First-principles data

| compound | space group | system | theory | remark | change in the ideal tensile strength from the pure host's [%] |
|---|---|---|---|---|---|
| silicon (Si) | Fd-3m | ordered alloy formed by replacing 1 out of every 32 Si atoms with B, charge-neutral Si31B cell with I-43m symmetry, under [111] uniaxial tensile stress, remaining stresses zero | DFT (r2SCAN) | not checked against measurements; earlier instabilities weren't tested | 1.5 |